DFT results

Formula, Space group, System, Functional, Remark, Result
Mg4SSe3, Cm, -, HSE, -, formation energy from the elements -1.45 eV/atom
CdHgZn2Te4, P3m1, -, PET-OMat-S (machine-learned potential), without LO-TO splitting, maximum zone-center phonon frequency (no LO-TO splitting) 172 cm^-1
L12 TiPt3, Pm-3m, on the lattice of HfPt3, DFT-LDA, -, electronic density of states near the Fermi level (within about 0.2 eV) 0.453 states/eV per atom; avg. Fermi velocity v_F 2.438 10⁵ m/s
PtPdSe4, C2/m, -, HISS, -, calculated electronic band gap 0.00 eV